Simulation summary

Crystal & Space group & Method & Result \\
\hline
CuLaBaO4 & I4mm & r²SCAN and HSE06 & elastic constant C11 241 GPa; elastic constant C12 72.5 GPa; elastic constant C13 91.9 GPa; elastic constant C33 156 GPa; elastic constant C44 64.7 GPa; elastic constant C66 70.6 GPa \\
Na4Al3Si3O12Cl & P-43n & r²SCAN & elastic constant C11 91.7 GPa; elastic constant C12 43.1 GPa; elastic constant C44 35.5 GPa \\
Al2CS & P-4m2 & r²SCAN & elastic constant C11 264 GPa; elastic constant C12 22.0 GPa; elastic constant C13 82.9 GPa; elastic constant C33 201 GPa; elastic constant C44 91.5 GPa; elastic constant C66 39.0 GPa \\
ZnK2Br4 & P21 & r²SCAN+rVV10 and r²SCAN & elastic constant C11 23.4 GPa; elastic constant C12 8.2 GPa; elastic constant C13 11.5 GPa; elastic constant C22 23.7 GPa; elastic constant C23 8.8 GPa; elastic constant C33 25.5 GPa \\
SmK2P2S7 & C2 & r²SCAN+rVV10 and r²SCAN & elastic constant C11 61.2 GPa; elastic constant C12 12.7 GPa; elastic constant C13 7.0 GPa; elastic constant C22 52.7 GPa; elastic constant C23 8.7 GPa; elastic constant C33 29.4 GPa \\
Y2VO4(AsO4) & I-4m2 & r²SCAN & elastic constant C11 251 GPa; elastic constant C12 45.0 GPa; elastic constant C13 91.1 GPa; elastic constant C33 326 GPa; elastic constant C44 57.0 GPa; elastic constant C66 18.5 GPa \\
InYTeS & R3m & r²SCAN+rVV10 and r²SCAN & elastic constant C11 65.2 GPa; elastic constant C12 23.2 GPa; elastic constant C13 21.2 GPa; elastic constant C33 36.1 GPa; elastic constant C44 15.1 GPa; elastic constant C14 -1.3 GPa \\
InCuTeS & Cc & r²SCAN+rVV10 and r²SCAN & elastic constant C46 0.1 GPa \\
NH4FePO4·H2O & Pc & r²SCAN+U+rVV10 and HSE06 & elastic constant C11 93.4 GPa; elastic constant C12 31.8 GPa; elastic constant C13 41.0 GPa; elastic constant C22 67.0 GPa; elastic constant C23 45.8 GPa; elastic constant C33 114 GPa \\
Be2CdSe3 & Fdd2 & r²SCAN & elastic constant C44 45.5 GPa; elastic constant C55 45.1 GPa; elastic constant C66 25.4 GPa \\
Zn2Sr2O2SeS & P3m1 & r²SCAN & elastic constant C11 117 GPa; elastic constant C12 52.5 GPa; elastic constant C13 43.1 GPa; elastic constant C33 91.0 GPa; elastic constant C44 33.2 GPa; elastic constant C14 1.5 GPa \\
ZrSrGe2O7 & C2 & r²SCAN & elastic constant C44 64.8 GPa; elastic constant C55 76.8 GPa; elastic constant C66 47.6 GPa; elastic constant C15 -4.1 GPa; elastic constant C25 39.8 GPa; elastic constant C35 23.3 GPa \\
V2La5O12 & C2 & PBEsol+U & elastic constant C46 7.6 GPa \\
LiZnPO4·H2O & Pna21 & r²SCAN & elastic constant C11 83.4 GPa; elastic constant C12 44.1 GPa; elastic constant C13 12.6 GPa; elastic constant C22 64.3 GPa; elastic constant C23 20.5 GPa; elastic constant C33 64.2 GPa \\
Ge8Te7Se & R3m & r²SCAN+rVV10 and r²SCAN & elastic constant C11 98.6 GPa; elastic constant C12 20.5 GPa; elastic constant C13 21.7 GPa; elastic constant C33 39.1 GPa; elastic constant C44 33.6 GPa; elastic constant C14 -20.6 GPa \\
C12H14CuN4O5 & C2 & r²SCAN+rVV10 and HSE06 & elastic constant C11 52.4 GPa; elastic constant C12 28.8 GPa; elastic constant C13 24.4 GPa; elastic constant C22 28.8 GPa; elastic constant C23 24.1 GPa; elastic constant C33 59.9 GPa \\
LaHfO2N & I212121 & r²SCAN & elastic constant C11 388 GPa; elastic constant C12 119 GPa; elastic constant C13 125 GPa; elastic constant C22 319 GPa; elastic constant C23 88.8 GPa; elastic constant C33 316 GPa \\
WMoTe2Se2 & P-6m2 & r²SCAN+rVV10 and r²SCAN & elastic constant C11 165 GPa; elastic constant C12 36.5 GPa; elastic constant C13 11.2 GPa; elastic constant C33 46.4 GPa; elastic constant C44 16.9 GPa \\
MoCrGaO6 & P42nm & r²SCAN+U and HSE06 & elastic constant C11 287 GPa; elastic constant C12 203 GPa; elastic constant C13 148 GPa; elastic constant C33 453 GPa; elastic constant C44 111 GPa; elastic constant C66 211 GPa \\
SnAl2O4 & Ama2 & r²SCAN & elastic constant C11 138 GPa; elastic constant C12 43.1 GPa; elastic constant C13 38.3 GPa; elastic constant C22 112 GPa; elastic constant C23 18.4 GPa; elastic constant C33 143 GPa \\
WMg2CaN4 & Pmn21 & r²SCAN & elastic constant C11 200 GPa; elastic constant C12 115 GPa; elastic constant C13 96.2 GPa; elastic constant C22 163 GPa; elastic constant C23 72.2 GPa; elastic constant C33 147 GPa \\
weberite-type TaSm3O7 & C2221 & r²SCAN & elastic constant C11 173 GPa; elastic constant C12 83.1 GPa; elastic constant C13 104 GPa; elastic constant C22 278 GPa; elastic constant C23 117 GPa; elastic constant C33 312 GPa \\
LaInAs2O8 & I-4 & r²SCAN & elastic constant C16 17.0 GPa \\
TiCrLaCaO6 & Pc & r²SCAN+U and HSE06 & elastic constant C46 2.2 GPa \\
VP2O7 & P21 & r²SCAN+U and HSE06 & elastic constant C44 79.6 GPa; elastic constant C55 38.8 GPa; elastic constant C66 58.3 GPa; elastic constant C15 -26.7 GPa; elastic constant C25 -38.3 GPa; elastic constant C35 -22.7 GPa \\
γ-BaAlF5 & P21 & r²SCAN & elastic constant C46 3.8 GPa \\
W2SeS3 & Pm & r²SCAN+rVV10 and r²SCAN & elastic constant C44 14.6 GPa; elastic constant C55 15.0 GPa; elastic constant C66 93.1 GPa; elastic constant C15 3.8 GPa; elastic constant C25 -3.6 GPa; elastic constant C35 0.1 GPa \\
NH4BAsO4F & Cc & r²SCAN+rVV10 and r²SCAN & elastic constant C44 23.9 GPa; elastic constant C55 24.1 GPa; elastic constant C66 35.5 GPa; elastic constant C15 2.1 GPa; elastic constant C25 -1.3 GPa; elastic constant C35 -1.3 GPa \\
ZnCu2GeSe4 & I-4 & r²SCAN & elastic constant C16 0.4 GPa \\
InAgSeS & Cc & r²SCAN+rVV10 and r²SCAN & elastic constant C11 72.9 GPa; elastic constant C12 35.9 GPa; elastic constant C13 45.2 GPa; elastic constant C22 77.5 GPa; elastic constant C23 48.7 GPa; elastic constant C33 59.4 GPa \\
HfSc2MgO6 & R3 & r²SCAN & elastic constant C15 -6.0 GPa \\
betaII-FeLi2SiO4 & - & r²SCAN+U and HSE06 & elastic constant C44 36.3 GPa; elastic constant C55 49.5 GPa; elastic constant C66 48.2 GPa \\